When Hg2SnPbP4 (I-4) is calculated with r2SCAN+SOC, the cell volume per atom is 26.0 Å³ per atom.

We ran r²SCAN on Zr2ZnIn (P4/mmm) and found that its lattice parameter along the a axis is 3.087 Å, its cell parameter along the c axis is 8.439 Å, its calculated density is 7.487 g/cm^3, its average nearest-neighbor distance ⟨dNN⟩ is 2.950 Å and its average distance from Zr to its 12 nearest neighbors is 3.055 Å.

When Zn2STe (P3m1, no. 156) ((11-20) biaxial strain, ε = +2.4%) is calculated with HSE, the cell volume per atom is 25.1 Å³ per atom.

When AlGa2In2As5 (R3m, no. 160) is calculated with PET-OMat-S (machine-learned potential), the bulk modulus is 55 GPa.

We ran PET-MAD-S 1.6 (machine-learned potential) on RhPd3Ti4La2 (Amm2, no. 38) (remark: doubtful: it relaxed to a cell whose proportions differ from the given one's by over 8%) and found that its formation energy from the elements is -0.51 eV per atom.

When rutile SnO2 (P42/mnm, no. 136) is calculated with GLLB-SC, the hole conductivity effective mass (directional harmonic mean) is 1.774 m_e.

We ran GGA-PBEsol on BeMgAsH (P3m1, no. 156) and found that its elastic tensor component C44 is 34.71 GPa, its Hill-averaged Poisson ratio is 0.266, its polycrystalline longitudinal sound velocity is 5.836 km s⁻¹, its speed of sound (shear waves, polycrystal) is 3.298 km s⁻¹ and its Debye temperature ΘD from the average sound velocity is 467.7 K.

When TiY2CaO6 (R3, no. 146) is calculated with AM05, the average electron effective mass is 4.04 m_e.

When Pb2RuBaO6 (R-3, no. 148) (keeping the CaRuPb2O6 lattice) is calculated with OFR2, the magnetic moment per atom is 0.14 μ_B/atom.

When Cd2Zn3SSe4 (R3m) is calculated with Stillinger-Weber (force field), the G_Hill is 32.46 GPa, the Hill Young's modulus EH is 83.31 GPa, the elastic tensor component C11 is 115.9 GPa, the elastic tensor component C12 is 43.48 GPa, the elastic tensor component C13 is 37.76 GPa and the elastic tensor component C33 is 107.8 GPa.

We ran PET-MAD-S 1.6 (machine-learned potential) on Zn3Te2Cl2 (I213, no. 199) and found that its cell volume per atom is 26.4 Å³ per atom.

We ran MS-PBEl on VNb2Ta2N5 (P3m1, no. 156) and found that its electronic density of states near the Fermi level (within about 0.2 eV) is 0.077 states/eV per atom.

When Pb5Se4Te (C2/m) (+1.5% uniaxial strain along [001]) is calculated with SevenNet-0 (machine-learned potential), the cell volume per atom is 31.3 Å³ per atom.

We ran HSE on MgCdS2 (Pmn21, no. 31) (-2.4% [001] uniaxial strain) and found that its calculated bandgap is 3.08 eV.

When ZrHfGe2O8 (Cm, no. 8) (under 15 GPa) is calculated with r2SCANh+SOC, the calculated lowest direct band-gap energy E_dir is 5.790 eV.

We ran MS0 on Ti4ZrHfSc2Sb4 (Amm2, no. 38) and found that its calculated bandgap is 0.00 eV.